{"formula": "HfO2", "sg": "Pca21", "case": "Al on Hf's site next to Y on Hf's site, charge -1, spin 1/2, about C1 symmetry, nucleus: Hf with 7 O at 2.02 to 2.29 Å, 2.29 Å from the atom with the most spin", "xc": "PBEsol on HSE06 geometries", "remark": "this charge is never the stable one; the electron may be partly the host's own", "net spin on the atom (in its Voronoi cell) [electrons]": -0.006}
{"formula": "4H-silicon carbide", "sg": "P6₃mc, no. 186", "case": "Ga_Si–Mg_Si center, 4H polytype, charge -1, spin 1, on the hexagonal site of Si and the quasi-cubic site of Si, about C1 symmetry, nucleus: Si with 4 C at 1.85 to 1.89 Å, 5.02 Å from the atom with the most spin", "xc": "r2SCAN on HSE06 geometries", "remark": "the ground state is unsure", "net spin on the atom (in its Voronoi cell) [electrons]": 0.000}